DFT results

CoCp(CO)2 adsorbed on bare CoSi2(111), ending in a Si-Co-Si trilayer, undissociated, 0.91 molecules/nm²
functional: r2SCAN+rVV10
remark: not checked against measurements; partly dissociated, with a bond stretched by over 18%
adsorption energy (negative if bound): -1.85 eV

BH2OC(CF3)(CHC(CF3)(O))* → BHOC(CF3)(CHC(CF3)(O))* + H* on Ru(0001)
functional: RPBE//rev-vdW-DF2
remark: not checked against measurements
reaction energy (each species adsorbed separately): -0.28 eV

monoclinic (P21/c) HfO2 with Co on 9.38% of the cation sites and compensating vacancies on 4.69% of the O sites, stress-free, one quasi-random Hf29Co3O61 cell
functional: r2SCAN+rVV10
remark: not checked against measurements
Hill bulk modulus: 203 GPa
Hill shear modulus: 91 GPa

clean InN (10-10), reaction Sc (adatom) + In (top layer) → Sc (top layer) + In (adatom) (an adatom's exchange into the top layer), surface supercell of 1.61 nm²
functional: HSE06-D3(BJ)//r2SCAN+rVV10
remark: not checked against measurements; its electronic state is in doubt
activation barrier: 0.21 eV
reverse barrier: 2.01 eV